Calculated properties

We ran DFT (r2SCAN) on Lu$_4$S$_5$O$_3$ [Cm] (remark: doubtful) and found that its electron effective mass m* is 1.35 m_e.
We ran DFT (PBEsol) on In$_4$P$_3$As [P3m1] (remark: doubtful: the gap is so narrow that the bands may be inverted) and found that its electron effective mass m* is 0.03 m_e.
We ran r²SCAN+D3(BJ) on HgMg$_5$O$_6$ [C2/m] and found that its electron effective mass m* is 0.37 m_e.
When BiSb3Te6 [P21/m] is calculated with DFT (PBEsol) (remark: doubtful: the gap is so narrow that the bands may be inverted), the electron effective mass m* is 0.18 m_e.
When WZnCd$_2$O$_6$ [P2$_1$/c] is calculated with DFT (PBEsol), the electron effective mass m* is 0.70 m_e.
We ran DFT-LDA on ZnMg$_2$S$_2$Se [Cmc2$_1$] and found that its electron effective mass m* is 0.20 m_e.
We ran DFT-LDA on YLuO$_4$ [Cm] (remark: doubtful) and found that its electron effective mass m* is 1.48 m_e.
We ran DFT (PBEsol) on SrBi2HfSO5 [P1] and found that its electron effective mass m* is 0.76 m_e.
We ran DFT (r2SCAN) on TlLa$_2$NaSe$_2$S$_2$ [P2/m] and found that its electron effective mass m* is 0.84 m_e.
We ran HISS on Mn2GeBr6 [C2/m] (remark: doubtful: differences from other cells or methods may come from unequal k-meshes, smearings or other settings) and found that its electron effective mass m* is 0.59 m_e.
We ran DFT (PBEsol) on Mg$_5$CdO$_6$ [Cm] and found that its electron effective mass m* is 0.32 m_e.
We ran r²SCAN+D3(BJ) on PoSbBr [P3m1] and found that its electron effective mass m* is 0.11 m_e.
When a 2D sheet of GeSe [R$\bar{3}$m] (4 ML) is calculated with hybrid DFT (HSE06), the electron effective mass m* is 0.27 m_e.
We ran DFT (r2SCAN) on Sn2Si5C [I-4] and found that its electron effective mass m* is 0.25 m_e.
We ran rev-vdW-DF2 on Br$_4$ICl$_3$ [Imm2] and found that its electron effective mass m* is 1.34 m_e.
When Sn$_2$S$_3$Se [P$\bar{1}$] is calculated with PBEsol+D3(BJ) (remark: doubtful: differences from other cells or methods may come from unequal k-meshes, smearings or other settings), the electron effective mass m* is 0.39 m_e.